Simulation summary

With PET-MAD-S 1.6 (machine-learned potential), we obtain for TiTa2Si4Ge2 [P1] an energy of mixing from TiTa2Ge6 and TiTa2Si6 in the C222 structure of 13.56 meV/atom.